Formula & Case & Method & Remark & ΔWF upon coating (vacuum-level offset, band bending not included) [eV] \\
\hline
bare rutile SnO2(110) & ordered monolayer of the thiol C8H18S (R-SH → RS* + H*, R = octyl, H* on a surface anion), areal density 3.11 nm⁻², 2-molecule supercell & optB88-vdW on rev-vdW-DF2 geometries & this kind of calculation missed its lab check; sensitive to the slab's thickness; such changes were mostly too negative & -1.40 \\